Calculated properties

With DD-RSH-CAM, we obtain for a silver interstitial defect in ferroelectric orthorhombic ZrO$_{2}$ (remark: this charge state isn't settled) a distance from the Ag atom to its nearest neighbour, O (charge -2) of 2.27 Å and a distance from the Ag atom to its nearest neighbour, O (charge -3) of 2.22 Å.